{"formula": "Ge(100) covered by PdGe", "xc": "DFT (r2SCAN)", "interfacial energy per unit area (γ_int) [J/m2]": 0.93}
{"formula": "LaP(100) (Fm-3m) on top of InSb(100) (F-43m)", "xc": "r²SCAN+rVV10 with HSE06 band edges", "valence band discontinuity ΔEv (positive if higher in LaP) [eV]": -0.11, "conduction band discontinuity ΔEc (positive if higher in LaP) [eV]": -0.12}
{"formula": "BaZnO2(0001) (P3121) on top of Ba3Nb2O8(0001) (R-3m)", "xc": "r²SCAN+rVV10 with HSE06 band edges", "valence band discontinuity ΔEv (positive if higher in BaZnO2) [eV]": 2.05, "conduction band discontinuity ΔEc (positive if higher in BaZnO2) [eV]": -0.16}
{"formula": "N-terminated diamond(111) covered by WB2", "xc": "r²SCAN with HSE06 band edges", "remark": "this method failed its lab check", "barrier height ΦBn [eV]": 2.92, "barrier height ΦBp [eV]": 2.38}
{"formula": "GaN(0001) covered by NiZn", "xc": "r²SCAN with HSE06 band edges", "remark": "this method failed its lab check", "barrier height ΦBn [eV]": 0.93, "barrier height ΦBp [eV]": 2.22}
{"formula": "GaN–In0.6Si0.4O1.7 interface", "xc": "r²SCAN with hybrid band edges", "remark": "a learned potential made the glass; this method failed a lab check: barrier for electrons", "ΔEc (In0.6Si0.4O1.7 relative to GaN) [eV]": 0.075}
{"formula": "YB4(110) (P4/mbm) grown on BaAg2(011) (Imma)", "xc": "r²SCAN+rVV10", "work of separation W_sep [J/m2]": 2.13, "shortest distance across the interface [Å]": 2.31, "junction contact potential [eV]": 2.57}
{"formula": "GaAs–AlO1.29N0.14 interface", "xc": "dielectric-dependent PBE0", "remark": "a learned potential made the glass; this method failed its lab check", "computed band gap of the dielectric [eV]": 6.479}
{"formula": "MoB(001) (I41/amd) grown on SrNiF6(11-20) (R-3m)", "xc": "r²SCAN+rVV10", "shortest distance across the interface [Å]": 1.35, "interfacial dipole shift [eV]": -2.84}
{"formula": "Fd-3m SrPd2(111) on P-6m2 GaSe(0001)", "xc": "r²SCAN+rVV10", "remark": "this method failed a lab check: work of separation", "work of separation W_sep [J/m2]": 0.88}
{"formula": "Te substituting for Ge at the NiGe(101)/Ge(111) interface", "case": "0.9×10¹⁴/cm²", "xc": "DFT (r2SCAN)", "remark": "an idealized interface; this method failed its lab check", "Schottky barrier height change for electrons relative to the clean interface [eV]": -0.04}
{"formula": "SrTiO3(100) (Pm-3m) grown on LaN(100) (Fm-3m)", "xc": "r²SCAN+rVV10", "work of separation W_sep [J/m2]": 3.33, "shortest distance across the interface [Å]": 2.04, "interfacial dipole shift [eV]": 2.25}